TiNb2Mo (F-43m) by DFT (r2SCAN) => resistivity at 300 K 30.9 μΩ cm